When rhombohedral Cm₂AsSe (space group R-3m) is calculated with r2SCAN+rVV10, the Vzz at the As nucleus is 0.93 ×10²¹ V/m², the asymmetry parameter η of the As EFG tensor is 0.08, the abs(CQ) for As is 6.96 MHz, the highest As NQR frequency is 3.48 MHz, the Vzz at the Se nucleus is -1.26 ×10²¹ V/m² and the asymmetry parameter η of the Se EFG tensor is 0.36.
When Th2Zn17-type Sm₂Zn₁₇ is calculated with r²SCAN, the L* value is 81, the CIELAB a* is 2, the b* is -6 and the CIELAB chroma C* is 6.
We ran r²SCAN on rhombohedral lithium barium plutonium oxide Li₂Ba₂PuO₆ (space group R-3m) and found that its magnetic moment per atom is 0.00 μ_B/atom.
We ran r²SCAN on the 119Sn Mössbauer spectrum of tetragonal Ca₅Ag₂Sn intermetallic (space group I4/mcm) and found that its Sn isomer shift relative to CaSnO₃ or SnO₂ is 1.88 mm/s, its ΔEQ(Sn) is -0.26 mm/s, its Vzz at the Sn nucleus is 3.16 ×10²¹ V/m² and its asymmetry parameter η of the Sn EFG tensor is 0.00.
We ran r2SCAN+U on monoclinic SrFe₂(SO₃)₄ (space group P2/m) and found that its Vzz at the Sr nucleus is 3.05 ×10²¹ V/m², its asymmetry parameter η of the Sr EFG tensor is 0.41, its abs(CQ) for Sr is 22.5 MHz and its highest Sr NQR frequency is 3.70 MHz.
When monoclinic manganese titanium sulfide MnTiS₄ (space group P2/m) is calculated with r2SCAN+rVV10, the elastic stiffness constant C46 is -0.8 GPa.
When cubic rhodium fluoride RhF₃ (space group Fd-3m) is calculated with r²SCAN, the theoretical direct band gap is 1.39 eV.
We ran r2SCAN+rVV10 on tetragonal Cs₃Np₂OCl₁₀ (space group I4/mmm) and found that its density-of-states mass of conduction electrons is 14 m_0, its NC (300 K) is 1.3e+21 cm^-3, its energy distance to the next-lowest conduction band with the same spin orientation is 0.95 eV, its mh* (DOS) is 15 m_0, its effective density of states at the valence band edge at 300 K is 1.5e+21 cm^-3 and its VB1–VB2 splitting in the spin channel of the VBM is 0.09 eV.
We ran HSE06 on Fe4OF6 (space group P42/nmc) and found that its theoretical direct band gap is 3.11 eV.
When monoclinic LaCeN₂I (space group P2₁/m) is calculated with r2SCAN+rVV10, the hole effective mass along b is 0.86 m_0 and the hole effective mass along [001] is 2.6 m_0.
We ran r²SCAN on TiCuZn2 (space group F-43m) and found that its interband contribution to ε2 at 3 eV is 9.1 and its interband contribution to ε2 at 5 eV is 13.
When tetragonal CaRhGa intermetallic (space group P4/nmm) is calculated with r²SCAN, the unscreened Drude ħω_p is 2.34 eV, the minimum unscreened ħω_p over polarizations is 1.23 eV, the lowest plasmon frequency is 12.00 eV, the plasmonic quality factor −ε1/ε2 at 633 nm is 0.11, the solar absorptance at zero transmittance is 44 % and the visible light transmittance of a 10 nm film is 31 %.
When tetragonal CuC₈H₁₆S₄I (space group I4) is calculated with r²SCAN, the r2SCAN gap without SOC is 2.64 eV.
We ran r²SCAN on orthorhombic Ti₃MoZn₂ intermetallic (space group Cmmm) and found that its ⟨ε2^inter⟩ (800–2500 nm) is 36.
When orthorhombic Sc₂Pt₂Al intermetallic (space group Immm) is calculated with r²SCAN, the elastic stiffness constant C11 is 234 GPa, the elastic stiffness constant C12 is 93.5 GPa, the elastic stiffness constant C13 is 113 GPa, the elastic stiffness constant C22 is 331 GPa, the elastic stiffness constant C23 is 65.0 GPa and the elastic stiffness constant C33 is 183 GPa.
When orthorhombic barium neptunium oxide Ba₂Np₂O₇ (space group Imma) is calculated with r2SCAN+U, the magnetisation μ0M is 0.25 T.
When hexagonal In₂Bi intermetallic (space group P6₃/mmc) is calculated with r2SCAN+rVV10, the elastic stiffness constant C11 is 57.6 GPa, the elastic stiffness constant C12 is 48.1 GPa, the elastic stiffness constant C13 is 27.8 GPa, the elastic stiffness constant C33 is 80.0 GPa and the elastic stiffness constant C44 is 15.6 GPa.
When monoclinic hafnium zirconium tin antimonide HfZr₂Sn₄Sb₂ (space group C2) is calculated with r²SCAN, the partial DOS of Hf 5d states at EF per eV and Hf atom is 0.48, the partial DOS of Zr 4d states at EF per eV and Zr atom is 0.54, the partial DOS of Sn 5s states at EF per eV and Sn atom is 0.041, the partial DOS of Sn 5p states at EF per eV and Sn atom is 0.19, the partial DOS of Sb 5s states at EF per eV and Sb atom is 0.038 and the partial DOS of Sb 5p states at EF per eV and Sb atom is 0.16.
We ran r²SCAN on Tl2Zr(AsO4)2 (space group P-3) and found that its average electron effective mass is 0.75 m_0.
We ran r2SCAN+U+rVV10 on monoclinic magnesium iron bromide MgFe₂Br₈ (space group C2/m) and found that its convex hull distance ΔE_hull is 52 meV/atom and its density is 3.86 g/cc.
When tetragonal bismuth zinc oxide Bi₂ZnO₆ (space group P4₂/mnm) is calculated with r²SCAN, the electron occupation of the 6s subshell per bismuth atom is 1.0, the occupied Bi 6s band centre relative to EF is -8.94 eV, the electron occupation of the 6p subshell per bismuth atom is 1.1, the occupied Bi 6p band centre relative to EF is -4.03 eV, the electron occupation of the 3d subshell per zinc atom is 9.9 and the occupied Zn 3d band centre relative to EF is -3.89 eV.
We ran r²SCAN on rhombohedral V₈W₅ intermetallic (space group R-3m) and found that its average V Bader charge is 0.40 e and its average W Bader charge is -0.64 e.
We ran r²SCAN on hexagonal Hf₂CP (space group P6₃/mmc) and found that its average Bader volume of Hf is 12.2 Å3, its average Bader volume of C is 14.9 Å3 and its average Bader volume of P is 21.4 Å3.
We ran r²SCAN on PdGa4 (space group P-421c) and found that its interband contribution to ε2 at 0.5 eV is 115, its interband contribution to ε2 at 0.75 eV is 82, its interband contribution to ε2 at 1 eV is 64, its interband contribution to ε2 at 1.25 eV is 49, its interband contribution to ε2 at 1.5 eV is 39 and its interband contribution to ε2 at 2 eV is 29.